First-principles data

formula & symmetry & system & functional & remark & result \\
\hline
Ca$_{3}$GaAsO$_{3}$ & #194 & - & r²SCAN+D4 & without LO-TO splitting & top zone-centre optical mode 862 1/cm \\
indium(III) antimonide & #166 & - & optB86b-vdW & - & average DOS within approximately ±0.2 eV of the Fermi level 0.649 states/eV per atom; mean carrier speed at the Fermi energy 9.778 10⁵ m/s \\
TiPdTe$_{4}$ & #164 & - & r2SCAN meta-GGA & - & directionally averaged resistivity–mean free path product 37.72 10⁻¹⁶ Ω m²; bulk resistivity × MFP, basal plane 32.84 10⁻¹⁶ Ω m²; ρλ figure of merit for c-axis transport 53.66 10⁻¹⁶ Ω m² \\
Ru$_{6}$Ge$_{2}$Si & #174 & - & HSE06 hybrid DFT & - & atomic volume 14 Å³ per atom \\
Pb5CdS5Se & P3m1 & -1% uniaxial strain along [0001] & HISS+SOC & - & calculated energy band gap 0.6 eV \\
NaLiLaScTe$_{4}$ & #10 & - & PET-OMat-S (machine-learned potential) & - & VRH shear modulus G 16.69 GPa; E$_{Hill}$ 42.09 GPa; maximum zone-centre vibrational frequency of the computational cell 220.2 1/cm; ν (Hill average) 0.261; longitudinal wave velocity of the polycrystalline aggregate 3.235 km/s; polycrystalline transverse sound velocity 1.839 km/s \\
As$_{2}$S$_{2}$Te & #160 & - & PBE0 & - & calculated energy band gap 1.8 eV \\
CuScSe$_{2}$ & #123 & - & r2SCAN meta-GGA & - & average DOS within approximately ±0.2 eV of the Fermi level 0.338 states/eV per atom; mean carrier speed at the Fermi energy 4.481 10⁵ m/s; direction-averaged Drude plasma frequency 3.286 eV; in-plane Drude plasma frequency 3.430 eV; free-carrier plasma energy in the c direction 2.978 eV; directionally averaged resistivity–mean free path product 22.80 10⁻¹⁶ Ω m² \\
AlSiP & #160 & - & SevenNet-0 (machine-learned potential) & - & atomic volume 21 Å³ per atom \\
Al3PAs2 & Imm2 & - & r²SCAN0 & - & calculated direct gap E$_{g}$,dir 3.182 eV \\
ullmannite-type IrBiS & - & - & PET-OMAD-S (machine-learned potential) & - & longitudinal wave velocity of the polycrystalline aggregate 4.416 km/s; polycrystalline transverse sound velocity 2.506 km/s; Debye temperature (elastic) 309.8 K \\
Rb2SnF2Cl4 & C2/m & on the lattice of Rb2GeF2Cl4 & r2SCAN meta-GGA & without LO-TO splitting & top zone-centre optical mode 537 1/cm \\
CuInSiSe$_{4}$ & #82 & - & DFT (PBEsol) & - & hole effective mass m$_{h}$* harmonically averaged over directions 0.311 mₑ; VRH shear modulus G 19.72 GPa; E$_{Hill}$ 50.46 GPa; stiffness matrix element C11 58.07 GPa; stiffness matrix element C12 21.06 GPa \\
GaIn2BAs4 & P3m1 & - & DFT (PBEsol) & - & atomic volume 23 Å³ per atom \\
Ba2Se3S & P1 & - & mBEEF & - & atomic volume 34 Å³ per atom \\
Cs$_{2}$PbF$_{2}$At$_{2}$ & #139 & pressurized to 1.5 GPa & AK13 & - & mean electronic dielectric constant ε$_{∞}$ 3.641; long-wavelength index of refraction (isotropic average) 1.908; optical birefringence (extraordinary minus ordinary) 0.355 \\
HfMnAu$_{4}$ & #123 & - & DFT-LDA & - & average DOS within approximately ±0.2 eV of the Fermi level 0.428 states/eV per atom; spin polarisation in the vicinity of the Fermi level 18.49 %; maximum spin magnetic moment on a single atom 3.769 Bohr magnetons \\
SrAlSn$_{3}$ & #107 & - & PET-OMAD-S (machine-learned potential) & - & ν (Hill average) 0.384; longitudinal wave velocity of the polycrystalline aggregate 3.280 km/s; polycrystalline transverse sound velocity 1.422 km/s; Debye temperature (elastic) 157.6 K \\
AgCuCdSiSe4 & I-4 & +2.4% uniaxial strain along [110] & r²SCAN+D3(BJ) & - & atomic volume 24 Å³ per atom \\
BaRh$_{2}$GaAs & #107 & - & r²SCAN+D3(BJ)-ATM+SOC & - & atomic volume 21 Å³ per atom \\
WRu$_{3}$ & #194 & - & DFT (PBEsol) & - & calculated energy band gap 0.0 eV \\
PbHgZn$_{2}$S$_{4}$ & #160 & lattice parameters set to CdHgZn$_{2}$S$_{4}$ values & DFT (PBEsol) & - & calculated energy band gap 1.0 eV \\
KLi2P & R-3m & - & HSE06 hybrid DFT & - & calculated energy band gap 1.3 eV \\
Zr$_{2}$MoAu & #225 & ε$_{biax}$ = +3% in the (001) plane & MS-PBEl & - & average DOS within approximately ±0.2 eV of the Fermi level 0.827 states/eV per atom; mean carrier speed at the Fermi energy 3.768 10⁵ m/s; E(ε) − E(0) 19.07 meV per atom; mean biaxial stress (tension positive) 5.665 GPa \\
Ir4RhAl5 & P4/m & - & WC & - & average DOS within approximately ±0.2 eV of the Fermi level 0.292 states/eV per atom \\
PtBr$_{3}$I & #12 & - & HSE06+D3(BJ) & - & hole effective mass m$_{h}$* harmonically averaged over directions 0.699 mₑ \\
HfCrSi$_{2}$C$_{4}$ & #156 & - & r2SCAN meta-GGA & - & enthalpy of formation -0.1 eV/atom \\
CGeSi4 & P3m1 & - & DFT (PBEsol) & - & VRH shear modulus G 57.48 GPa; E$_{Hill}$ 144.7 GPa; stiffness matrix element C11 160.5 GPa; stiffness matrix element C12 61.30 GPa; stiffness matrix element C13 55.00 GPa; stiffness matrix element C33 249.0 GPa \\
PbZnSeTe & #156 & - & LAK & doubtful: the gap is so narrow that the bands may be crossed or inverted & calculated energy band gap 0.1 eV \\
Li4IrO4 & C2/m & - & r2SCAN meta-GGA & not the ground state & crystallographic density D$_{x}$ 4.333 g/cc; ⟨d$_{NN}$⟩ 1.915 angstrom; unit cell dimension a 8.215 angstrom; b 5.422 angstrom; lattice parameter c 5.239 angstrom; conventional-cell β 111.1 degrees \\
Mg6AgGa2 & P-62m & - & DFT (PBEsol) & - & K$_{0}$ 51 GPa \\
Bi$_{3}$AlO & #221 & - & HSE06 hybrid DFT & - & calculated energy band gap 0.0 eV \\